Simulation summary

- rhombohedral Lu$_{2}$Fe$_{3}$Co (R-3m, #166): DFT-PBE density 10.42 g/cm³, energy above competing phases -10 meV/atom, cohesive energy 4.89 eV/atom, states at Fermi level 0.57 per eV per atom
- rhombohedral rubidium fluoride (R3m, #160): r2SCAN+rVV10 density 3.99 g/cm³, energy above competing phases 18 meV/atom, cohesive energy 3.76 eV/atom [measured: RbF (Fm-3m): cohesive energy = 3.7 eV per atom (from formation heats); RbF (NaCl structure, Fm-3m): density = 3.844 g/cm³ (298 K, X-ray density, X-ray diffraction)]
- trigonal Li$_{7}$N$_{2}$F (P-3m1, #164): DFT-r2SCAN density 1.80 g/cm³, energy above competing phases 42 meV/atom, cohesive energy 3.10 eV/atom
- YIr3B2 (P6/mmm): DFT-r2SCAN density 14.23 g/cm³, cohesive energy 7.07 eV/atom, states at Fermi level 0.28 per eV per atom
- monoclinic Ag(NH$_{3}$)Br (P2$_{1}$/m, #11): r2SCAN+rVV10 density 4.24 g/cm³, energy above competing phases 64 meV/atom, cohesive energy 3.17 eV/atom
- orthorhombic RbMnFeF$_{6}$ (Imma, #74): DFT-PBE density 3.47 g/cm³, energy above competing phases -29 meV/atom, cohesive energy 4.28 eV/atom, states at Fermi level 0.43 per eV per atom
- SrCuAs2 (P4/nmm): DFT-PBE density 5.66 g/cm³, energy above competing phases 62 meV/atom, cohesive energy 3.33 eV/atom, states at Fermi level 0.61 per eV per atom
- tetragonal SrRh$_{2}$Si$_{2}$ (I4/mmm, #139), non-spin-polarized: DFT-r2SCAN density 6.46 g/cm³, cohesive energy 5.39 eV/atom, states at Fermi level 0.26 per eV per atom